First-principles data

| crystal | case | method | remark | result |
|---|---|---|---|---|
| the aqueous cleavage of the Si-H bond of SiH2F-H by OH⁻ | 3 further explicit waters, etchant at 1 mol/L, associative path | ωB97M-V/SMD//B3LYP-D4 | this method missed its lab check | electronic complexation energy (reactant complex minus separated reactants) -15.0 kJ mol⁻¹; electronic energy change on forming the intermediate adduct from the isolated reactants -87.7 kJ mol⁻¹; electronic energy of the second transition state relative to the separated reactants (Si-H breaks and 2 H transfers) -19.7 kJ/mol; E_elec(PC) rel. to isolated reactants -137.0 kJ mol⁻¹ |
| gas-phase reaction Si(NMe2)3(acac) → Si(NMe2)2(acac) + NMe2 | acac: acetylacetonato | a collision-limit estimate on PBE0-D3(BJ) | not checked against measurements | maximum possible log10 k∞ at 200 °C, k∞ in s⁻¹ -1.2; maximum possible log10 k∞ at 300 °C, k∞ in s⁻¹ 2.5; maximum possible log10 k∞ at 400 °C, k∞ in s⁻¹ 5.0 |